Simulation summary

The recoil ejection of AlF from the surface of initially clean Al(111) surface with F at a coverage of 1.2 × 10¹⁴ cm⁻² (single trajectory, recoil energy 2.57 eV, whole AlF group kicked along the outward surface normal, 6 Al–Al bonds to the surface, group's Al atom 1.69 Å below the topmost atom, 0.83 nm² cell, 0 K) was studied in r²SCAN molecular dynamics, where its sphere-integrated magnetic moment on the AlF fragment after 16.17 fs equals 0.00 μ_B, its sphere-integrated magnetic moment on the AlF fragment after 33.45 fs equals 0.00 μ_B, its sphere-integrated magnetic moment on the AlF fragment after 52.62 fs equals 0.00 μ_B, its sphere-integrated magnetic moment on the AlF fragment after 75.51 fs equals 0.00 μ_B, its sphere-integrated magnetic moment on the AlF fragment after 108.2 fs equals 0.00 μ_B and its sphere-integrated magnetic moment on the AlF fragment after 157.23 fs equals 0.00 μ_B. Mg on Ga's site next to O on P's site in zinc-blende GaP [F-43m] (charge -1, spin 1/2, about Cs symmetry, nucleus: P with 4 Ga at 2.35 to 2.37 Å, 2.36 Å from the atom with the most spin, mean of 2 alike) was studied in hybrid DFT (HSE06) (remark: the isotropic part lacks core polarization), where its ³¹P isotropic hyperfine interaction a_iso equals 120 MHz and its ³¹P anisotropic hyperfine coupling constant b (A∥ = a + 2b) equals 16.8 MHz. Within RPBE//r²SCAN+rVV10, the ligand transfer F* + SiI4 → I* + SiFI3, which hands I to a top Li atom (originally bonded to 5 F) on LiF(100) (1.18 nm² cell) (remark: r2SCAN+rVV10 missed its lab check on barriers) is found to have an E_a from the adsorbed state of 1.07 eV, an E_TS − E_separated reactants of 1.37 eV and an energy barrier of the back reaction from the adsorbed products of 0.26 eV. The Sr-Cu pair (Sr_{Hf}–Cu_{i}) in m-HfO2 (charge +1, atom: Sr with 7 O at 2.27 to 2.49 Å, part of the defect) was studied in HSE06 ΔSCF on r²SCAN geometries (remark: such values missed their lab check, which had only other elements), where its ΔE_B(Sr 3d) relative to Sr_Hf (q = -2) equals 0.82 eV. Within PBEsol ΔSCF on r²SCAN+rVV10 geometries, an O atom (in C5H14NOSn; bonded to H and Sn; donating an H bond to O) of the adsorbed product of the step O-Sn(iPr)(NMe2)2* + H2O → O-Sn(iPr)(NMe2)(OH)* + HNMe2 (earlier: Sn(iPr)(NMe2)3 binds at O-H and loses NMe2 as HNMe2) on amorphous InGaZnO4 with a surface OH density of 6.9 nm⁻² (θ = 0.86 nm⁻²) (remark: not checked against measurements; one small patch, and a learned potential made the glass; the surface is metastable, as it has a lower form; the product may have lower forms) is found to have a ΔE_B(O 1s) relative to O bound to 2 H in H2O(g) of -4.38 eV. gaseous Sb(OMe)3 (name: trimethoxoantimony) was studied in binary-encounter-Bethe (BEB) theory on G0W0 levels//ωB97X-D3(BJ) (remark: not checked against measurements), where its total electron-impact ionization cross section at 12 eV equals 0.632 Å², its total electron-impact ionization cross section at 15 eV equals 2.29 Å², its total electron-impact ionization cross section at 20 eV equals 6.21 Å², its total electron-impact ionization cross section at 30 eV equals 12.1 Å², its total electron-impact ionization cross section at 50 eV equals 17.3 Å² and its total electron-impact ionization cross section at 70 eV equals 18.6 Å². Within PBE0-D3(BJ) on r²SCAN+rVV10 geometries, the reaction Si-N + HBr → Si-Br + H-N of one molecule with one Si-N bond in hydrogenated silicon-rich silicon nitride (SRN, a-SiN:H, H atomic fraction 13%) represented by Si52N56H16 (at one 1.74 Å bond picked for a low transition state and for a low product, with the attacked Si bonded to 2 N and 2 Si, and the leaving N to 1 H and 2 Si at angles of 113° and 138° to the bond) (remark: the glass is a bond-switching model) is found to have a calculated supercell bandgap at the Γ point prior to insertion of the molecule of 4.08 eV and a calculated E_g (supercell, Γ, pre-reaction complex) of 4.09 eV. The recoil ejection of Al from the surface of clean α-Al2O3(0001) surface (24.06 eV recoil of the topmost Al atom (3 Al-O bonds to the surface) at 50° to the outward normal, random open azimuth, 1.37 nm² supercell, 0 K, one trajectory) was studied in r²SCAN molecular dynamics, where its height gained by the aluminum atom after 6.42 fs equals 0.54 Å, its height gained by the aluminum atom after 11.98 fs equals 1.01 Å, its height gained by the aluminum atom after 18.84 fs equals 1.54 Å, its height gained by the aluminum atom after 26.41 fs equals 2.03 Å, its height gained by the aluminum atom after 35.58 fs equals 2.55 Å and its height gained by the aluminum atom after 45.47 fs equals 3.03 Å. An Er atom occupying a Ca lattice site in α-CaF2 was studied in hybrid DFT (HSE06) (remark: a further charge may be stable; this method missed its lab check), where its most positive stable charge state equals 1 e and its q_min (lowest stable charge state) equals 0.00 e. a (001)-oriented polar orthorhombic Hf0.5Zr0.5O2 film (space group Pca2_1) between two short-circuited RuAl(110) electrodes (8 cation planes thick, ordered alloy, CsCl-type RuAl strained to fit the film, abrupt single-domain model, polarization counted from cubic fluorite, with 1/2 H added for each outermost cation at its top interface, polarized away from the top interface, planes counted from the interface that the polarization points away from) was studied in r²SCAN+rVV10 (remark: not checked against measurements), where its DOS at the Fermi level in cation layer 7 equals 0.0056 per eV per cation and its DOS at the Fermi level in cation layer 8 equals 0.099 per eV per cation. Cr on In's site in bixbyite In2O3 [Ia-3] (C2-symmetric In site, neutral, 3 unpaired electrons, 1e20 defects/cm³) was studied in HSE06 (partly with r²SCAN force constants) + T-matrix and Boltzmann transport (remark: the same calculation in r2SCAN missed its lab check; leaves out scattering by the defect's spin or reorientation), where its κ_L reduction at 300 K equals 3.9 % and its thermal resistivity increment ΔW (300 K) equals 3.2 m K/kW. The reaction Al(NMe2)2* + F* → Al vacancy + AlF(NMe2)2(g) at a top Al atom (originally bonded to 5 F) on α-AlF3 (11-20) (1.39 nm² surface cell) was studied in rev-vdW-DF2//r²SCAN+rVV10 (remark: not checked against measurements; a state may be metastable), where its energy to desorb the etch product equals 3.86 eV.